First-principles data

Formula  Symmetry  System  Theory  Remark  Calculated electronic band gap [eV]
BaLaFeO4  I4mm  (100) surface, 3.8 Å film  HISS  -  4.50
RhCoCu2Al6  P3m1  (11-20) surface, 8.1 Å film  vdW-DF3-opt2  -  0.00
hexagonal Mg2CoSn (11-20) surface  P63/mmc, No. 194  8.8 Å thick layer  r2SCAN meta-GGA  -  0.00
rhombohedral MgMn2F6 (0001) surface  R-3, No. 148  20.3 Å thick layer  HSE12  doubtful: the cell's symmetry or starting geometry may have kept it from a lower structure  5.23
orthorhombic Ti3Ru (100) surface  Immm, No. 71  9.2 Å thick layer  HSE06 hybrid DFT  -  0.00
monoclinic La3PSe2 (010) surface  C2/m, No. 12  12.7 Å thick layer  HSE12s  -  0.00
CaIrGa4  Pmma  (001) surface, 6.9 Å film  HISS  -  0.00
orthorhombic InGa2AsSb2  Imm2, No. 44  -  TASK  -  0.64
Al2SbBi  -  (110)-oriented film, around 9 Å in thickness  HSE06 hybrid DFT  -  1.05
half-Heusler TiNiGe  -  -  PBE0  -  1.53
rhombohedral SrCaTi2F12  R-3m, No. 166  -  HSE06 hybrid DFT  -  6.71
hexagonal Sc3Ru2NiSn3  P-62m, No. 189  -  r2SCAN meta-GGA  -  0.00